{"formula": "Si(001)-(2×1) with SB steps having rebonded edges and H passivation away from the reaction site", "case": "reaction B(CH3)3(g) → B(CH3)2* + CH3* (dissociative adsorption) at two neighbouring rebonded atoms at a step's foot (bare Si and bare Si), surface cell area 4.73 nm²", "xc": "transition-state theory on RPBE//r²SCAN+rVV10", "remark": "r2SCAN+rVV10 missed its lab check on barriers", "decadic logarithm of the rate per available site in 1/s, from the gas phase over the barrier, at 1 Torr and 400 °C": -2.5, "decadic logarithm of the rate per available site in 1/s, from the gas phase over the barrier, at 1 Torr and 600 °C": -1.9, "decadic logarithm of the rate per available site in 1/s, from the gas phase over the barrier, at 1 Torr and 800 °C": -1.4, "decadic logarithm of the rate per available site in 1/s, from the gas phase over the barrier, at 1 Torr and 1000 °C": -1.1}